Computed values

r2SCAN+D3(BJ)-ATM run on Cs2CdTe2 (Ibam) finished: calculated band-gap energy = 2.4 eV
HSE06 hybrid DFT run on Ga3Al2BAs6 (P3m1), (0001)-plane biaxial strain: +1.6% finished: calculated band-gap energy = 0.6 eV